compound & space group & system & functional & remark & formation energy [eV atom⁻¹] & expt. \\
\hline
monoclinic ordered Ge$_{0.5}$SiSn$_{0.5}$C & Cm, no. 8 & - & PET-OMat-S (machine-learned potential) & - & 0.31 & - \\
monoclinic PtSnSSe$_{3}$ & Pm, no. 6 & 2D sheet, 1 layer & rev-vdW-DF2 & - & -0.31 & - \\
spinel Ge$_{3}$N$_{4}$ & - & - & revPBE+D3 & doubtful: it includes the strain energy of another functional's geometry & 0.07 & Ge3N4 (phase not stated): formation enthalpy -65.3 kJ/mol (298 K) \\
Hf3TaS3Se5 & Pm & sheet, 1 layer & PBE+D3(BJ) & - & -1.21 & - \\
monoclinic SnHf$_{2}$S$_{3}$Se$_{3}$ & Cm, no. 8 & - & LAK & doubtful: it includes the strain energy of another functional's geometry & -1.18 & - \\
orthorhombic ordered PtGe$_{0.5}$Si$_{0.5}$ & Pmc2$_{1}$, no. 26 & - & PBEsol & - & -0.61 & - \\
hexagonal Li-Ag compound LiAg$_{3}$ & P6$_{3}$/mmc, no. 194 & - & PBEsol & - & -0.13 & - \\
triclinic ordered Si$_{0.5}$Ge$_{0.5}$CO$_{4}$ & P1, no. 1 & - & PBEsol & - & -1.60 & - \\